DFT-PBEsol gives Ca1 N2 (100) (No. 139) (7.1 Å thick film) a surface energy of 0.6 J m⁻².
DFT-PBEsol predicts that the (100) surface of Sc4InN5 (C2/m) (9.2 Å film) has a surface energy of 3.3 J m⁻².
WC predicts that Co1 Ni1 Si4 (11-20) (No. 166) (9.4 Å thick film) (remark: doubtful: it includes the strain energy of another functional's geometry) has a surface energy of 1.8 J m⁻².
DFT-PBEsol gives Ge1 Si1 Ti1 (001) (No. 13) (6.0 Å thick film) a surface energy of 1.9 J m⁻².
SevenNet-0 (machine-learned potential) predicts that O5 Ta2 (010) (No. 59) (6.5 Å thick film) has a surface energy of 0.6 J m⁻².
SevenNet-l3i5 (machine-learned potential) predicts that Pd4 S1 (001) (No. 114) (5.5 Å thick film) has a surface energy of 0.8 J m⁻².
PET-OMat-S (machine-learned potential) gives Cs1 K1 Te3 (110) (No. 36) (20.8 Å thick film) a surface energy of 0.1 J m⁻².
When SiO2 (amorphous) is measured, the mean surface energy is 0.26 J/m² (296 K, total surface energy (enthalpy), heat of solution). BKS (force field) gives rutile-type SiO2 (001) (5.4 Å thick film) a surface energy of 2.9 J m⁻².
PET-MAD-S 1.6+D3(BJ) (machine-learned potential) predicts that Al2 P1 Sb1 (11-20) (No. 160) (4.1 Å thick film) has a surface energy of 0.7 J m⁻².
DFT-PBEsol predicts that γ′-Co3Al (111) (4.1 Å thick film) has a surface energy of 2.0 J m⁻².
PET-MAD-S 1.6 (machine-learned potential) predicts that B11 ZrAg (110) (No. 129) (4.9 Å thick film) has a surface energy of 1.5 J m⁻².
DFT-PBEsol predicts that C2 Mo1 Ta1 (11-20) (No. 187) (5.9 Å thick film) has a surface energy of 3.3 J m⁻².
PBE+D3 gives Ga1 In1 Mg1 O4 (11-20) (No. 160) (5.0 Å thick film) (remark: doubtful: it includes the strain energy of another functional's geometry) a surface energy of 1.4 J m⁻².
DFT-PBEsol gives the (11-20) surface of VSnH (P-6m2) (6.5 Å film) a surface energy of 1.4 J m⁻².
SevenNet-l3i5 (machine-learned potential) gives the (100) surface of ThPt2Si2 (P4/nmm) (6.4 Å film) a surface energy of 1.3 J m⁻².
DFT-PBEsol gives the (110) surface of ScTaMnCo (P4mm) (6.5 Å film) (remark: doubtful) a surface energy of 2.5 J m⁻².
DFT (LDA) predicts that the (110) surface of B2 YIr (Pm-3m) (14.3 Å film) (remark: doubtful: it includes the strain energy of another functional's geometry) has a surface energy of 2.0 J m⁻².
DFT (LDA) gives the (110) surface of VNbN2 (Cmc21) (3.9 Å film) (remark: doubtful: it includes the strain energy of another functional's geometry) a surface energy of 3.2 J m⁻².
SevenNet-l3i5 (machine-learned potential) predicts that the (010) surface of MgCd2Zn2Te5 (Imm2) (4.5 Å film) has a surface energy of 0.2 J m⁻².
In experiments on the (110) surface of GaAs (F-43m), the surface energy is 0.86 J/m² (zinc-blende, (110) face). r2SCAN+D3(BJ)+SOC gives ZB GaAs (110) (4.1 Å thick film) (remark: doubtful: it includes the strain energy of another functional's geometry) a surface energy of 0.7 J m⁻².
DFT (r2SCAN) gives Co1 Rh1 (11-20) (No. 187) (7.9 Å thick film) (remark: doubtful: it includes the strain energy of another functional's geometry) a surface energy of 2.3 J m⁻².
DFT-PBE gives Co1 Cu1 Ge2 (100) (No. 31) (5.3 Å thick film) a surface energy of 1.2 J m⁻².
DFT (r2SCAN) gives As1 Nb1 P1 Ta1 (010) (No. 44) (5.1 Å thick film) (remark: doubtful: it includes the strain energy of another functional's geometry) a surface energy of 2.7 J m⁻².
DFT-PBE predicts that Mo5 Ti1 (100) (No. 10) (5.5 Å thick film) (remark: doubtful: it includes the strain energy of another functional's geometry) has a surface energy of 3.4 J m⁻².